Calculated properties

crystal  system  method  remark  result
initially bare 4H-SiC(11-20), after adsorbing 7.5 I per nm²  reaction 1/2 I2(g) → I(surface), 1.07 nm² cell  RPBE//r²SCAN+rVV10  r2SCAN+rVV10 missed its lab check on metals  coverage-averaged reaction energy, 0 → this coverage -0.51 eV; incremental reaction energy, averaged from 3.7 per nm² up to this coverage -0.07 eV
rutile-type SnO2(110) with an adsorbed coverage of 1.6 H per nm² on the initially bare surface  reaction H(g) → H(surface), surface unit cell of 1.29 nm²  rev-vdW-DF2//r²SCAN+rVV10  not checked against measurements; electrons probably enter the slab's conduction band, so it's sensitive to the cell and method; sensitive to the slab's thickness  coverage-averaged reaction energy, 0 → this coverage -3.67 eV
initially bare ZrN(100), after adsorbing 1.2 Br per nm²  reaction Br(g) → Br(surface), 0.84 nm² cell  RPBE//r²SCAN+rVV10  not checked against measurements  coverage-averaged reaction energy, 0 → this coverage -3.71 eV
initially unpassivated ruthenium (10-10) surface with chlorine adsorbed to an areal density of 17.4 atoms/nm²  reaction HCl(g) → Cl(surface) + 1/2 H2(g), surface unit cell of 0.92 nm²  RPBE//r²SCAN+rVV10  r2SCAN+rVV10 missed its lab check; a rebuilt layer, which a real surface needn't reach; its electronic state is in doubt; r2SCAN+rVV10's magnetism here may be an artefact  coverage-averaged reaction energy, 0 → this coverage -0.08 eV